DFT results

Within r²SCAN, lacunar spinel GaTi₄S₈ is found to have a shear modulus G of 38.5 GPa, a Young's modulus of 97.6 GPa, a Poisson's ratio ν of 0.27, a crystallographic density Dx of 3.44 g/cm3, a bulk modulus B of 69.8 GPa and a universal anisotropy of 0.11.
tetragonal RhPt₉In₂ (P4/mmm, No. 123) was studied in r²SCAN, where its product of resistivity and electron mean free path along the least favourable axis equals 14.2 ×10⁻¹⁶ Ω m² and its spin polarization of the current equals 6 %.
trigonal RbGaAl₂I₈ (P-3, No. 147) was studied in r²SCAN+rVV10, where its volume per atom equals 41.6 Å³ per atom.
antifluorite Rb₂S (Fm-3m, No. 225) was studied in HSE06, where its theoretical band-gap energy equals 2.97 eV.
Gd2Co12P7 (P-6) was studied in r²SCAN, where its nearest-neighbour bond length d(Co–P) equals 2.11 Å and its nearest-neighbour bond length d(Gd–P) equals 2.82 Å.
cubic CaYCo₄ (F-43m, No. 216) was studied in r²SCAN, where its ħω_p (intraband, unscreened) equals 3.48 eV, its lowest plasmon energy equals 8.53 eV, its LSPR quality factor −ε′/ε″ (λ = 633 nm) equals 0.44, its solar energy absorption of an opaque layer equals 38 %, its VLT (10 nm film) equals 24 % and its mean imaginary part of the interband dielectric function from 800 to 2500 nm equals 44.
trigonal CsTlHgCl₆ (P312, No. 149) was studied in r²SCAN + spin-orbit coupling, where its spin splitting ΔEVB equals 3 meV and its conduction-electron spin splitting equals 0.00 meV.
Within r²SCAN+U, monoclinic TlMnO₃ (C2/c, No. 15) is found to have an effective hole mass along a direction tilted 2° from the c axis of 1.0 m₀, a m*h,b of 1.9 m₀ and an effective mass of holes at 2° to the bc-plane normal of 4.0 m₀.